Computed values

Within r2SCAN+rVV10, HNMe2 adsorbed on bare TiN(111), ending in Ti (undissociated, 1.08 molecules/nm²) (remark: the slab's magnetism is unchecked; the slab's magnetism is probably much exaggerated; at best metastable, as a reacted form is lower in r2SCAN+rVV10) is found to have a shortest N(adsorbate)-Ti(surface) bond length of 2.30 Å, a largest C-N bond length change upon adsorption of 0.023 Å and a largest N-H bond length change upon adsorption of 0.010 Å.
pyridine adsorbed on bare anatase TiO2(101) (undissociated, 0.86 molecules/nm²) was studied in r2SCAN+rVV10, where its shortest N(adsorbate)-Ti(surface) bond length equals 2.27 Å.
SiH(NMe2)3 adsorbed on bare Ti(0001) (undissociated, 0.84 molecules/nm²) was studied in vdW-DF2 (remark: at best metastable, as a reacted form is lower in r2SCAN+rVV10), where its shortest N(adsorbate)-Ti(surface) bond length equals 2.41 Å.
the NH₃/TiSi₂(021) adsorption system (C49 phase, Si outermost layer, axes ordered a < c < b) was studied in rev-vdW-DF2, where its shortest adsorbate-to-substrate N–Ti bond distance equals 2.32 Å and its r(N–H) within the adsorbate equals 1.03 Å.
NH3 adsorbed on bare TiC(100) (coverage 0.82 per nm², intact) was studied in r2SCAN+rVV10, where its shortest N(adsorbate)-Ti(surface) bond length equals 2.29 Å and its largest N-H bond length change upon adsorption equals 0.001 Å.
Within rev-vdW-DF2, SiH3N(CH3)2 adsorbed on Si-terminated TiSi(210) (axes b < c < a) is found to have a shortest adsorbate-to-substrate N–Ti bond distance of 2.18 Å, a shortest adsorbate-to-substrate Si–Ti bond distance of 2.69 Å, a shortest Si_ads–Si_surf distance of 2.87 Å, a shortest adsorbate-to-substrate H–Ti bond distance of 1.81 Å, a r(C–N) within the adsorbate of 1.48 Å and a r(N–Si) within the adsorbate of 1.89 Å.